According to r²SCAN, a slab cut parallel to the (001) plane of Al2 Ni1 Ti1 (~12 Å thick, indexed on the ordered crystal's axes, outermost Al replaced by Ge) has a DOS near EF (about ±0.2 eV) of 0.698 states/eV per atom.

At the AM05 level, a slab cut parallel to the (0001) plane of Bi3 Mn2 (t ≈ 9 Å, outermost Mn atoms replaced with Re) shows a DOS near EF (about ±0.2 eV) of 0.776 states/eV per atom, an electron spin polarization in an energy window around EF of -17.04 % and a highest spin moment of any atom of 3.224 μB.

According to AM05, the (110) surface plane of Al1 Ti2 W1 [Fm-3m] (11.1 Å thick) has a DOS near EF (about ±0.2 eV) of 0.952 states/eV per atom.

According to HSE03+SOC, the (110) surface plane of Ag1 Mg1 Sr2 [P4/mmm] (5.5 Å thick) (remark: doubtful) has a DOS near EF (about ±0.2 eV) of 0.973 states/eV per atom.

According to PBEsol, the (100) surface plane of Sb1 Sc5 Se4 [Immm] (11.0 Å thick) has a DOS near EF (about ±0.2 eV) of 0.613 states/eV per atom.

At the WC level, the (010) surface plane of Ca5 La1 N4 [C2/m] (7.2 Å thick) shows a DOS near EF (about ±0.2 eV) of 0.303 states/eV per atom.

At the HSE06 level, the (100) surface plane of Ce1 Ru1 Si3 [I4mm] (4.1 Å thick) shows a DOS near EF (about ±0.2 eV) of 0.735 states/eV per atom.

According to vdW-DF2, the (10-10) surface plane of Mg6 Sn3 Sr2 [P-62m] (7.5 Å thick) (remark: doubtful) has a DOS near EF (about ±0.2 eV) of 0.365 states/eV per atom.

According to vdW-DF, the (001) surface plane of As1 Cr1 Pd1 [Pnma] (15.1 Å thick) has a DOS near EF (about ±0.2 eV) of 0.400 states/eV per atom, an electron spin polarization in an energy window around EF of 48.18 % and a highest spin moment of any atom of 3.349 μB.

At the PBEsol level, the (110) surface plane of Co3 Fe1 Ni2 [C2/m] (9.6 Å thick) shows a DOS near EF (about ±0.2 eV) of 1.055 states/eV per atom, an electron spin polarization in an energy window around EF of -71.34 % and a highest spin moment of any atom of 2.802 μB.

According to r²SCAN, EuOBr [P4/nmm] has a DOS near EF (about ±0.2 eV) of 0.418 states/eV per atom, an electron spin polarization in an energy window around EF of 99.95 % and a highest spin moment of any atom of 5.922 μB.

According to r²SCAN, the (100) surface plane of Co2 Ni5 Pd2 [C2/m] (5.1 Å thick) has a DOS near EF (about ±0.2 eV) of 0.888 states/eV per atom, an electron spin polarization in an energy window around EF of -68.91 % and a highest spin moment of any atom of 2.233 μB.